First-principles data

Au2Cu (I4/mmm, #139) | v2-sregTM | average DOS within approximately ±0.2 eV of the Fermi level: 0.269 states/eV per atom | Fermi velocity averaged over the Fermi surface: 10.61 10⁵ m/s
Ti3MoRh2 (P-3m1, #164), (10-10) slab, 11.3 Å film | r2SCAN | average DOS within approximately ±0.2 eV of the Fermi level: 0.555 states/eV per atom
Ba2In6Sn (P-3m1, #164), (10-10) slab, 11.7 Å film | r2SCAN (remark: doubtful) | average DOS within approximately ±0.2 eV of the Fermi level: 0.490 states/eV per atom
LaYPt2 (Amm2, #38), (010) slab, 3.8 Å film | PBEsol | average DOS within approximately ±0.2 eV of the Fermi level: 0.720 states/eV per atom
Nb2Cu (I4/mcm, #140), (101) slab, 3.8 Å film | v2-sregTM | average DOS within approximately ±0.2 eV of the Fermi level: 1.058 states/eV per atom
Ti3In (Pm-3m, #221), (111) slab, 4.7 Å film | HSE03 | average DOS within approximately ±0.2 eV of the Fermi level: 1.537 states/eV per atom
VW8 (I4/mmm, #139), (110) slab, 19.9 Å film | r2SCAN (remark: doubtful) | average DOS within approximately ±0.2 eV of the Fermi level: 0.535 states/eV per atom
MgNi2H3 (Cmce, #64), (110) slab, 6.0 Å film | r2SCAN | average DOS within approximately ±0.2 eV of the Fermi level: 0.280 states/eV per atom
Y2Rh2In (Immm, #71), (010) slab, 5.8 Å film | WC | average DOS within approximately ±0.2 eV of the Fermi level: 0.737 states/eV per atom
CoCu3Al4 (P4/mmm, #123), (110) slab, 10.3 Å film | WC | average DOS within approximately ±0.2 eV of the Fermi level: 0.347 states/eV per atom | spin polarization near the Fermi level: -11.07 % | maximum spin magnetic moment on a single atom: 0.459 Bohr magnetons
VRh3Ga2 (P4/mmm, #123), (110) slab, 4.0 Å film | r2SCAN | average DOS within approximately ±0.2 eV of the Fermi level: 0.937 states/eV per atom
La3FeC3 (Cmcm, #63), (010) slab, 10.6 Å film | r2SCAN | average DOS within approximately ±0.2 eV of the Fermi level: 0.419 states/eV per atom | spin polarization near the Fermi level: 24.86 % | maximum spin magnetic moment on a single atom: 1.765 Bohr magnetons
CeAl, (110)-cut slab, about 9 Å thick, with Y for the outermost Ce | rVV10 | average DOS within approximately ±0.2 eV of the Fermi level: 2.304 states/eV per atom | spin polarization near the Fermi level: 43.76 % | maximum spin magnetic moment on a single atom: 0.714 Bohr magnetons
CoRe2O8 (P-3m1, #164), two-dimensional structure, 1 layer | rev-vdW-DF2 | average DOS within approximately ±0.2 eV of the Fermi level: 0.483 states/eV per atom | spin polarization near the Fermi level: -100 % | maximum spin magnetic moment on a single atom: 2.561 Bohr magnetons
Zr4PtGa (P4/mcc, #124), (101) slab, 8.4 Å film | HSE06 | average DOS within approximately ±0.2 eV of the Fermi level: 0.653 states/eV per atom
Fe6Co2N, (101)-cut slab, about 8 Å thick (on the ordered crystal's own axes), with Mn for the outermost Co | PBEsol | average DOS within approximately ±0.2 eV of the Fermi level: 0.993 states/eV per atom | spin polarization near the Fermi level: -33.58 % | maximum spin magnetic moment on a single atom: 3.515 Bohr magnetons
LaYPS (R3m, #160) | PBEsol | average DOS within approximately ±0.2 eV of the Fermi level: 0.332 states/eV per atom | Fermi velocity averaged over the Fermi surface: 7.090 10⁵ m/s | Hill-averaged shear modulus GH: 52.93 GPa | E_Hill: 132.5 GPa | elastic tensor component C11: 155.6 GPa | elastic tensor component C12: 45.41 GPa
TiIrCoSi (F-43m, #216), (110) slab, 4.2 Å film | LDA (remark: not the ground state) | average DOS within approximately ±0.2 eV of the Fermi level: 0.946 states/eV per atom | maximum spin magnetic moment on a single atom: 0.000 Bohr magnetons
TiTaMo2 (P4mm, #99), (110) slab, 11.1 Å film | mBEEF | average DOS within approximately ±0.2 eV of the Fermi level: 0.983 states/eV per atom
ScCoGe (P-62m, #189), (10-10) slab, 11.0 Å film | r2SCAN | average DOS within approximately ±0.2 eV of the Fermi level: 0.765 states/eV per atom
IrRhZn4Si2, (11-20)-cut slab, about 8 Å thick, with Ru for the outermost Ir | PBEsol | average DOS within approximately ±0.2 eV of the Fermi level: 0.497 states/eV per atom
Sc3PdNi2 (P4/mmm, #123), (110) slab, 4.5 Å film | PBEsol | average DOS within approximately ±0.2 eV of the Fermi level: 0.772 states/eV per atom
Sr2SnSb2 (P4/mbm, #127), (100) slab, 12.3 Å film | LDA (remark: doubtful) | average DOS within approximately ±0.2 eV of the Fermi level: 0.269 states/eV per atom
Sc2SbSe (P-6m2, #187), (11-20) slab, 5.9 Å film | LDA | average DOS within approximately ±0.2 eV of the Fermi level: 0.608 states/eV per atom
Sr2Cu (I4/mmm), (110) surface, 8.0 Å film | PBEsol | average DOS within approximately ±0.2 eV of the Fermi level: 1.053 states/eV per atom
MnRhTe (F-43m, #216) | PBEsol | average DOS within approximately ±0.2 eV of the Fermi level: 0.421 states/eV per atom | Fermi velocity averaged over the Fermi surface: 4.904 10⁵ m/s | spin polarization near the Fermi level: 93.91 % | Hill-averaged shear modulus GH: 27.92 GPa | E_Hill: 78.08 GPa | elastic tensor component C11: 156.1 GPa
NbPt, (100)-cut slab, about 9 Å thick | HSE06 | average DOS within approximately ±0.2 eV of the Fermi level: 0.773 states/eV per atom
LaPd2SbP (P4/nmm) | HSE06 (remark: doubtful) | average DOS within approximately ±0.2 eV of the Fermi level: 0.274 states/eV per atom
hcp Al (P6_3/mmc, #194), (10-11) slab, 19.6 Å film | TASK | average DOS within approximately ±0.2 eV of the Fermi level: 0.331 states/eV per atom
TaMo3 (C2/m, #12) | r2SCAN | average DOS within approximately ±0.2 eV of the Fermi level: 0.431 states/eV per atom
Zr2Zn3 (Fdd2, #43), (100) slab, 6.9 Å film | PBEsol | average DOS within approximately ±0.2 eV of the Fermi level: 1.127 states/eV per atom
Ba4PdCuZn2 (P-6m2), (11-20) surface, 4.5 Å film | HSE06 (remark: doubtful) | average DOS within approximately ±0.2 eV of the Fermi level: 0.651 states/eV per atom